Calculated properties

Within r2SCAN, the bcc Mo Σ7(321)[-111] symmetric tilt GB with Zn solute (substitutional at Mo site, 5.38 solute atoms/nm²) is found to have a shortest Zn-Mo distance of 2.49 Å, a shortest Zn-Zn distance of 2.73 Å, a Bader charge of the Zn solute of -0.36 e and an expansion normal to the boundary, relative to the clean one of -0.19 Å.